Ba₃Sc₂O₅Te (P4/mmm, tetragonal) by r2SCAN meta-GGA → volume 19.1 Å³/atom
tetragonal LaVO4 (I41/amd) by HSE06 hybrid DFT → formation energy -3.16 eV/atom
Ca₄ZnIn₃(110) surface (P4/mmm, tetragonal) by RPBE (remark: on (110), nearest to Ca) → barrier to splitting gaseous H2 in RPBE 0.33 eV, transition-state energy for splitting H2 in RPBE 0.33 eV
wurtzite-stannite copper cadmium germanium sulfide by r2SCAN+rVV10 → energy of the cheapest swap of two unlike atoms 0.37 eV
La3Pd4Zn4 (Immm) by RPBE (remark: −2.38 eV on another face) → adsorption energy of Cl by RPBE -2.15 eV
Cs₂Te₂ (Pbam, orthorhombic) by a fit to the RPA's screening (on r2SCAN's bands) → inverse range of the screening 1.11 Å⁻¹
AgZn2AlO4 (Pmn21) by r2SCAN meta-GGA → density 5.61 g/cm³, cohesive energy 4.43 eV/atom
Rh18Zn10GeB8 (P4/mbm) by r2SCAN meta-GGA → net magnetic moment 0.00 μB/atom
Hg₂Cd₃SeS₄ (I4̄m2, tetragonal), Bi-for-S substitution by the study of a defect (r2SCAN+rVV10, against HSE06's band edges) → defect's formation energy in mid-gap, under the growth that favours it 2.31 eV, defect's formation energy in mid-gap on its cheapest site, under the growth that favours it 2.31 eV
Zn₄SeS₃ (R3m, rhombohedral), H interstitial by the study of a defect (r2SCAN, against HSE06's band edges) → defect's formation energy in mid-gap, under the growth that favours it 2.19 eV
Ti₃SnO₈ (P2, monoclinic) by r2SCAN meta-GGA → elongation of the equilibrium shape 1.08, flatness of the equilibrium shape 1.01, sphericity of the equilibrium shape 0.936
BiGa₂S₄ (P4/nnc, tetragonal) by r2SCAN meta-GGA → net magnetic moment 0.00 μB/atom
InGa₁₅Te₈Se₃₂(110) surface (I4̄, tetragonal) by r2SCAN meta-GGA → surface energy 0.23 J/m2
CaLaCoNbO6 (Pc) by r2SCAN+U → bulk modulus 158 GPa
LiMg₄Sc(PO₄)₄ (P1̄, triclinic) by r2SCAN meta-GGA → formation energy -2.86 eV/atom
LiGe₃AsTe₅ (R3m, rhombohedral) by HSE06 hybrid DFT → calculated least direct gap 0.95 eV, calculated band gap with spin-orbit coupling 0.52 eV